DFT results

* Nb3Si in I-4, -2.25% biaxial strain in the (001) plane: DFT-PBE electronic DOS in a window of about ±0.4 eV centered on the Fermi energy 0.719 states/eV per atom, E_strain 11.49 meV/atom, avg. in-plane stress (+ = tension) -5.771 GPa
* B2 MnZn, biaxial ε∥ = -0.8%, (001) plane: PW91 electronic DOS in a window of about ±0.4 eV centered on the Fermi energy 0.618 states/eV per atom, maximum spin magnetic moment on a single atom 3.355 μB [measured: unstrained Mn0.50Zn0.50 (alloy, β1, CsCl type, Pm-3m): ordered moment 3.4 μB (for Mn, canted, total Mn moment, neutron diffraction)]
* L11 CoPt in R-3m, spins alternating (0001) planes: DFT-PBE electronic DOS in a window of about ±0.4 eV centered on the Fermi energy 1.436 states/eV per atom, maximum spin magnetic moment on a single atom 1.782 μB [measured: CoPt (CuAuI type, P4/mmm): ordered moment 1.6 μB (for Co, atomically ordered)]
* HfMo5CN5 in P3m1, -4.5% biaxial strain in the (11-20) plane, other dimensions held: DFT-PBE electronic DOS in a window of about ±0.4 eV centered on the Fermi energy 0.367 states/eV per atom
* BiAlPAs in No. 156: DFT-PBEsol electronic DOS in a window of about ±0.4 eV centered on the Fermi energy 0.286 states/eV per atom
* CrSi₄NbN₆ in No. 164: optB86b-vdW electronic DOS in a window of about ±0.4 eV centered on the Fermi energy 0.337 states/eV per atom, spin polarization near the Fermi level 34.06 %, maximum spin magnetic moment on a single atom 2.959 μB
* Co₃Pd₄Sn₄ in No. 156: revTPSS electronic DOS in a window of about ±0.4 eV centered on the Fermi energy 0.754 states/eV per atom, spin polarization near the Fermi level 0.28 %, maximum spin magnetic moment on a single atom 1.161 μB
* Sn₂Ge₃Si₇ in No. 8, +1.5% strain applied along the [001] axis: DFT (LDA) electronic DOS in a window of about ±0.4 eV centered on the Fermi energy 0.175 states/eV per atom